First-principles data

r2SCAN+U run on Ni3Fe6TeO15 (space group R3) finished: density = 5.69 g/cm³, energy above competing phases = 17 meV/atom
r2SCAN+rVV10 run on InNi3P5 (space group Pmn21) finished: density = 5.66 g/cm³, energy above competing phases = 69 meV/atom, cohesive energy = 4.28 eV/atom, states at Fermi level = 0.24 per eV per atom
r2SCAN+rVV10 run on NbInF8 (space group P422) finished: density = 5.06 g/cm³, energy above competing phases = 73 meV/atom, cohesive energy = 4.73 eV/atom
DFT-r2SCAN run on Ga2O (space group P21/c) finished: density = 5.39 g/cm³, energy above competing phases = 45 meV/atom, cohesive energy = 3.97 eV/atom, states at Fermi level = 0.10 per eV per atom [measured: Ga2O (phase not stated): density = 4.77 g/cm³]
r2SCAN+rVV10 run on MoPtTe4 (space group P-1) finished: density = 8.57 g/cm³, cohesive energy = 4.02 eV/atom, states at Fermi level = 0.204 per eV per atom
r2SCAN+rVV10 run on InScSb2 (space group P3m1) finished: density = 5.65 g/cm³, energy above competing phases = 69 meV/atom, cohesive energy = 3.71 eV/atom, states at Fermi level = 0.16 per eV per atom
r2SCAN+rVV10 run on Co2La2S5 (space group R-3m) finished: density = 4.16 g/cm³, energy above competing phases = 268 meV/atom, cohesive energy = 5.12 eV/atom
DFT-r2SCAN run on HfScY2La3BaO12 (space group P1) finished: density = 6.52 g/cm³, energy above competing phases = 32 meV/atom
r2SCAN+rVV10 run on α-Ga2O3 finished: density = 6.50 g/cm³, cohesive energy = 5.06 eV/atom [measured: density = 6.44 g/cm³ (α, X-ray density); Ga2O3 (C2/m): cohesive energy = 4.94 eV per atom (heats of formation)]
r2SCAN+rVV10 run on ScC3Bi4 (space group R3m) finished: density = 8.14 g/cm³, energy above competing phases = 63 meV/atom, cohesive energy = 4.84 eV/atom, states at Fermi level = 0.18 per eV per atom
DFT-r2SCAN run on Al2Co (space group Fm-3m) finished: density = 4.24 g/cm³, energy above competing phases = 251 meV/atom, cohesive energy = 4.16 eV/atom, states at Fermi level = 0.63 per eV per atom
DFT-r2SCAN run on Cu3TeS (space group Im-3) finished: density = 6.53 g/cm³, energy above competing phases = 229 meV/atom, cohesive energy = 3.33 eV/atom, states at Fermi level = 0.87 per eV per atom
DFT-r2SCAN run on Rh2BaO4 (space group Fd-3m) finished: density = 6.96 g/cm³, energy above competing phases = 97 meV/atom, cohesive energy = 4.93 eV/atom
DFT-r2SCAN run on CoSr2Se4 (space group P4/nmm) finished: density = 4.37 g/cm³, energy above competing phases = 212 meV/atom, cohesive energy = 3.92 eV/atom, states at Fermi level = 0.15 per eV per atom
DFT-r2SCAN run on CsSr4YAs4 (space group Pmc21) finished: density = 4.17 g/cm³, energy above competing phases = 158 meV/atom, cohesive energy = 3.53 eV/atom
DFT-r2SCAN run on Ga3ZnFe2Ge2 (space group P21/c) finished: density = 7.17 g/cm³, energy above competing phases = 74 meV/atom, cohesive energy = 3.38 eV/atom, states at Fermi level = 0.09 per eV per atom